r²SCAN molecular dynamics gives one impact of a neutral 25 eV Ar atom on amorphous SiO₂ with 4.1 Si-CH₃ per nm² (incident along the normal, on a line that passes 0.98 Å from H 1.2 Å above the top and 1.54 Å from H 1.4 Å above the top, slab at 0 K) (remark: not checked against measurements; one trajectory, not a mean; a learned potential made the glass) an outgoing angle of the reflected argon atom with respect to the surface normal of 41 degrees and a total scattering angle of reflected Ar with respect to the incident beam direction of 139 degrees.